La4Cu2O (I4/mmm, tetragonal), neutral lanthanum monovacancy (VLa) (next to 1 Cu and 1 O), supercell of 35 atoms by BEEF-vdW -> average DOS within approximately ±0.4 eV of the Fermi level 0.935 states/eV per atom
NbPd7 (I4/mmm, tetragonal) by GGA-PBEsol (remark: without LO-TO splitting) -> highest optical phonon frequency at Γ 230 1/cm
ordered Mo0.5W0.5Pt (C2/m, monoclinic) by AM05 (remark: doubtful: it includes the strain energy of another functional's geometry) -> mixing energy relative to MoPt and WPt in the Pmma structure -3.559 meV atom⁻¹
In5Al2As7 (I-4m2, tetragonal), neutral arsenic monovacancy (VAs) (site 3 of 4), 28-atom cell, μ_i = μ_i(pure element) by GGA-PBEsol -> E_form 2.67 eV